First-principles data

* C3H5AgOS2 in P21/c: HSE calculated energy band gap of an isolated layer 2.75 eV
* orthorhombic calcium zirconate in Pnma, No. 62, O-site vacancy, Wyckoff position 4c at (0.46, 0.25, 0.61), growth conditions giving the defect its lowest formation energy: r2SCAN with HSE06 band edges (remark: further charges may be stable) defect formation energy at mid-gap -1.15 eV
* cubic Ti3TaC4 in Pm-3m, No. 221, (100) surface, top layer TiTaC2, then Ti2C2: r²SCAN work function Φ 3.87 eV
* triclinic C24H18CuN2O8 in P-1, No. 2, (100) surface, top layer H (out of C2H2), then O, C, 2 H (out of CH2), half a plane of C, C (out of CH2), O, C2H (out of C2H2) and C2O: r2SCAN+rVV10 perpendicular relaxation of the outermost hydrogen atoms away from the slab's central plane 0.81 Å
* cubic boron nitride, pair made of Si substituting for B and C substituting for N: HSE binding energy E_b for C_N⁰ + Si_B⁺¹ ⇌ (C_N–Si_B)⁺¹ (positive if bound) 0.07 eV, binding energy E_b for C_N⁻¹ + Si_B⁺¹ ⇌ (C_N–Si_B)⁰ (positive if bound) 1.04 eV
* triclinic Pb6B10O21 in P-1, No. 2, Pb self-interstitial: r2SCAN with HSE06 band edges number of singly occupied orbitals in the +2 charge state 0.00, number of singly occupied orbitals in the +1 charge state 1, number of singly occupied orbitals in the 0 charge state 0.00, number of singly occupied orbitals in the -1 charge state 1, number of singly occupied orbitals in the -2 charge state 0.00
* orthorhombic zinc tetraborate in Cmcm, No. 63, (110) surface, top layer BO, then 3 O: r²SCAN perpendicular relaxation of the outermost oxygen atoms away from the slab's central plane -0.04 Å, perpendicular relaxation of the outermost boron atoms away from the slab's central plane -0.33 Å
* AlSb0.033N0.967 in P63mc, No. 186, statistically disordered mixed crystal: HSE calculated E_g (with SOC) 3.44 eV
* YVO4 in Cmcm, Mg on Y's site, in the growth that favours it most: r2SCAN with HSE06 band edges defect formation energy at the valence band maximum (q = +1) 1.30 eV, defect formation energy at the valence band maximum (q = 0) 2.28 eV, defect formation energy at the valence band maximum (q = -1) 3.37 eV
* BaMgH4 in Cmcm, (100) surface, ending in BaMgH4 over BaMgH4, from the bulk band edges: r²SCAN ionization energy 3.56 eV
* tetragonal zinc gallium selenide in P-42m, No. 111, N substituting for Se, in the growth regime where the defect forms most readily: r2SCAN with HSE06 band edges (remark: further charges may be stable) defect formation energy at the valence band maximum (q = +1) 3.30 eV, defect formation energy at the valence band maximum (q = 0) 2.71 eV, defect formation energy at the valence band maximum (q = -1) 3.57 eV
* orthorhombic SrAg2SiSe4 in I222, No. 23, (011) surface, top layer half a plane of Sr, then Se: r2SCAN+rVV10 surface energy 0.53 J m-2
* monoclinic magnesium chloride diammoniate in C2/m, No. 12, Mn substituting for Mg: r2SCAN+rVV10 with HSE06 band edges (remark: The perfect crystal gains by a distortion that a defect or a carrier set off in another calculation, so it is probably unstable at 0 K, and these numbers are for the undistorted form) emission FWHM at 300 K for electron capture in charge state +1 0.66 eV
* cubic Sc6Al2O in Fm-3m, No. 225, (110) surface, top layer Sc (out of 4 Sc), then Sc2Al2O: r²SCAN work function Φ 3.21 eV
* orthorhombic CaMg2Ag in Cmcm, No. 63, (001) surface, top layer Mg, then CaAg: r²SCAN surface energy 0.86 J m-2
* tetragonal titanium dioxide in I41/amd, No. 141, Br_i diffusion, anatase, 1- charge state: r²SCAN migration energy barrier E_m parallel to the (0 0 1) plane 0.82 eV, upper limit on E_mig for 3D diffusion 1.23 eV